DFT results

Compound, Method, High-frequency dielectric constant calculated with r2SCAN, experimental value
B1 CaO, "r2SCAN, on the structure from r2SCANh", 3.52, "electronic permittivity = 3.28 (square of refractive index, labelled sodium D line)"